Computed values

With SCAN, we obtain for rhombohedral Pb2FeLiO6 in R3, No. 146 (remark: doubtful: the run may have ended in a false, metastable or unconverged electronic or spin state) a net magnetic moment μ of 0.12 Bohr magnetons per atom. With r2SCAN meta-GGA, we obtain for a neutral Cd vacancy (site 2 of 3) in monoclinic ZnHg4Cd3Te8 in Pm, No. 6 (32-atom supercell, elemental reference states) an E_form of 2.51 eV. Calculations on trigonal CuNi3Ti2 in P-3m1, No. 164 with PET-OMat-S (machine-learned potential) yield a shear modulus (VRH average) of 40.88 GPa, a Young's modulus E in the Hill approximation of 113.3 GPa, a c11 of 243.0 GPa, a c12 of 147.1 GPa, a c13 of 107.4 GPa and a c33 of 273.3 GPa. Calculations on the (100) monoclinic Ni3CaSb2 surface in C2/m, No. 12 (14.2 Å thick layer) with DFT-LDA (remark: doubtful: it includes the strain energy of another functional's geometry) yield a surface energy per unit area of 1.30 J m⁻². With r2SCAN meta-GGA, we obtain for the (101) tetragonal Cu2V surface in I4/mmm, No. 139 (9.8 Å thick layer) a workfunction of 4.49 eV. With DFT (PBEsol), we obtain for a neutral B vacancy (site 2 of 2) in orthorhombic GaB4P5 in Imm2, No. 44 (30-atom supercell, elemental reference states) an E_form of 3.46 eV. Calculations on the (11-20) rhombohedral WNb2TaC4 surface in R3m, No. 160 (4.7 Å thick layer) with HSE06 hybrid DFT (remark: doubtful: it includes the strain energy of another functional's geometry) yield a surface energy per unit area of 3.30 J m⁻². Calculations on the (11-20) trigonal Zn2Hg2S3Te surface in P3m1, No. 156 (6.1 Å thick layer) with DFT (PBEsol) yield a valence band maximum below the vacuum level of 5.52 eV. Calculations on the (110) surface of In2TeS in Pmn21 (9.4 Å film) with AM05 (remark: doubtful: it includes the strain energy of another functional's geometry) yield a surface energy per unit area of 0.22 J m⁻². With MACE-MPA-0 (machine-learned potential), we obtain for monoclinic Ni3PtPd in Pm, No. 6 a compression modulus of 197 GPa. Calculations on the (010) orthorhombic SnAu2SrSe4 surface in I222, No. 23 (11.8 Å thick layer) with HSE06 hybrid DFT yield a valence band maximum below the vacuum level of 5.86 eV. With AM05, we obtain for SnSi11 in P31m a theoretical max. energy gap near E_F of 0.289 eV and a theoretical ε(lowest unoccupied) − ε(highest occupied) of 0.289 eV. With r2SCAN meta-GGA, we obtain for a neutral B interstitial in Ca2MgGa3Al4 in P-4m2 (30-atom cell) a largest displacement of a host atom of 0.760 Å. With DFT (PBEsol), we obtain for In at the Sn position in orthorhombic strontium orthostannate in Pbam, No. 55 (site fraction 1/4) a cell spin magnetic moment of 1 μ_B and a max. atomic spin moment m_s of 0.142 μ_B. Calculations on Cd at the Ga position in trigonal Ga2Fe6B in P31m, No. 157 (site fraction 1/6) with r2SCAN meta-GGA yield a length of lattice vector a of 6.515 Å, a cell parameter along the c axis of 2.911 Å, an average of the 9 shortest interatomic distances from the doping site of 2.621 Å and a volume change per atom of 2.462 %. Calculations on the (010) monoclinic CuScSrTe3 surface in P21/m, No. 11 (10.5 Å thick layer) with HSE06 hybrid DFT yield an electron affinity of 3.72 eV. Calculations on H at the O position in ceria (CeO2) (site fraction 1/32) with DD-RSH-CAM yield a theoretical ε(lowest unoccupied) − ε(highest occupied) of 0.000 eV, a cell spin magnetic moment of 1 μ_B and a max. atomic spin moment m_s of 0.083 μ_B. Calculations on RuAsSe in P21/c with HSE06 hybrid DFT (remark: doubtful: it includes the strain energy of another functional's geometry) yield a heat of formation of -0.60 eV atom⁻¹. Calculations on tetragonal GaRu2W in P4/mmm, No. 123 with r²SCAN+SOC yield a heat of formation of -0.20 eV atom⁻¹. Calculations on orthorhombic Ni5Mg in Cmmm, No. 65 with WC yield a density of states within about 0.2 eV of the Fermi energy of 1.297 states/eV per atom, a DOS spin polarization near E_F of -65.30 % and a max. atomic spin moment m_s of 0.441 μ_B. Calculations on Mn at the Ti position in hexagonal Ir3TiCa2 in P63/mmc, No. 194 (site fraction 1/6) with r2SCAN meta-GGA (remark: doubtful) yield a substitution energy of 0.93 eV. Calculations on an ultrathin sheet of monoclinic Pt2VMoSe8 in P2, No. 3 (1L) with r2SCAN meta-GGA (remark: doubtful) yield a max. atomic spin moment m_s of 1.511 μ_B. With DFT (PBEsol), we obtain for the (001) filled β-Mn-type Pt2Mo3N surface (8.5 Å thick layer) a workfunction of 4.70 eV. Calculations on a neutral Pt vacancy (site 2 of 3) in monoclinic Pt3Ba in C2/m, No. 12 (36-atom cell, Pt-rich growth conditions) with MACE-MPA-0 (machine-learned potential) yield an E_form of 0.60 eV.